Calculated properties

[rev-vdW-DF2] SiH₃SiH₂ adsorbate on the NiSi(111) slab with mixed Ni–Si termination and a pre-existing Ni adlayer of 7.8 atoms/nm², simulation cell of 1.16 nm² in the surface plane (remark: an adsorbate has partly split; an adsorbed state may be short-lived): shortest interfacial Si–Ni bond, adsorbate Si to surface Ni = 2.24 angstrom, minimum Si-Si bond length between adsorbate and surface = 2.65 angstrom, shortest interfacial H–Ni bond, adsorbate H to surface Ni = 1.60 angstrom, r_max(Si–H), adsorbate-internal bonds = 1.69 angstrom, adsorbate Si–Si bond length = 2.90 angstrom
[rev-vdW-DF2] SiH₃N(CH₃)₂ adsorbed on Ni-terminated δ-Ni₂Si(100) (axes b < a < c) precovered with 5.7 CO per nm², simulation cell of 1.05 nm² in the surface plane (remark: the layer rearranges into a higher form than its reference, and a lower one may exist; an adsorbed state may be short-lived; it may split as it lands): shortest interfacial Si–Ni bond, adsorbate Si to surface Ni = 2.28 angstrom, shortest interfacial H–Ni bond, adsorbate H to surface Ni = 1.56 angstrom, adsorbate C–N bond length = 1.46 angstrom, adsorbate N–Si bond length = 1.74 angstrom, r_max(Si–H), adsorbate-internal bonds = 1.74 angstrom